Calculated properties

[PBEsol ΔSCF on r2SCAN+rVV10 geometries] bare monoclinic HfO2(001), C atom (bonded to O, and to O and Hf of the surface) of intact adsorbed CO, coverage 0.95 per nm² (remark: not checked against measurements; the surface is metastable, as it has a lower form; a bond of the surface opens; less sure, as electrons probably drifted into a level that the hole pulls down): C 1s core-electron binding energy shift (ΔCEBE) relative to C bound to O in an isolated CO molecule = -3.27 eV
[HSE06 ΔSCF on r2SCAN+rVV10 geometries] amorphous SiO2 bearing 2.1 trimethylsiloxy (OSiMe3) groups and 2.1 OH per nm², C atom (in C5H9N2, which has no bond to the surface; bonded to H, C and N; one of 2 alike) of reacted 1,3-dimethylimidazol-2-ylidene (turned into C5H9N2 (with H from the slab, with no bond to the surface)), adsorbed at a surface density of 0.69 × 10¹⁴ per cm² (remark: not checked against measurements; one small patch, and a learned potential made the glass; the surface is metastable, as it has a lower form; other products may be lower): core-level C 1s binding-energy shift (relative to C bonded to H, C and N in gaseous IMe) = 0.93 eV
[PBEsol ΔSCF on r2SCAN+rVV10 geometries] clean β-Si3N4(0001) surface, C atom (bonded to H, 2 C and Zr) of intact adsorbed ZrCp(NMe2)3, adsorbed at a surface density of 0.67 × 10¹⁴ per cm² (remark: not checked against measurements; the surface is metastable, as it has a lower form; partly dissociated, with a bond stretched by over 18%): C 1s ΔBE relative to C bonded to H, 2 C and Zr in gaseous CpZr(NMe2)3 = -0.56 eV
[PBEsol ΔSCF on r2SCAN+rVV10 geometries] clean (-111) face of ZrO2 in the monoclinic phase, C atom (in C3H8N; bonded to 3 H and N) of the adsorbed product of the step Hf(NEtMe)4 → Hf(NEtMe)3* + NEtMe*, adsorbed at a surface density of 0.75 × 10¹⁴ per cm² (remark: not checked against measurements; the product may have lower forms): C 1s binding-energy shift relative to gas-phase Hf(NEtMe)4 (C bonded to 3 H and N), averaged over 4 atoms of this kind = -0.70 eV